Pt in place of one Si atom 2.6 Å below the Si/Ti-terminated Ti5Si3(0001) surface by rev-vdW-DF2 → height of Pt relative to the top atomic plane of the clean surface -2.54 Å, Pt offset from the lattice site 0.09 Å, shortest Pt–Ti distance 2.53 Å, shortest Pt–Si distance 2.81 Å, Bader effective charge of Pt -2.02 e, maximum host-atom displacement Δr_max 0.18 Å
Pt in place of one Ni atom 3.3 Å below the Ni/Si-terminated NiSi(010) surface, axes b < a < c by rev-vdW-DF2 → height of Pt relative to the top atomic plane of the clean surface -3.28 Å, Pt offset from the lattice site 0.06 Å, shortest Pt–Si distance 2.37 Å, shortest Pt–Ni distance 2.67 Å, Bader effective charge of Pt -1.46 e, maximum host-atom displacement Δr_max 0.17 Å
Pt in place of one Ru atom in the top plane of the Ru(10-11) surface by rev-vdW-DF2 → height of Pt relative to the top atomic plane of the clean surface 0.10 Å, Pt offset from the lattice site 0.11 Å, shortest Pt–Ru distance 2.66 Å, Bader effective charge of Pt -0.48 e, maximum host-atom displacement Δr_max 0.04 Å